## monoclinic La3Ni7Si4 (lanthanum nickel silicide) (C2/m)
r2SCAN meta-GGA results
ρλ along the worst axis: 23.6 ×10⁻¹⁶ Ω m²

## hexagonal MgZr2C (magnesium zirconium carbide) (P63/mmc)
r2SCAN meta-GGA results
ρλ along the worst axis: 27.6 ×10⁻¹⁶ Ω m²
spin polarization P of the electric current: 8 %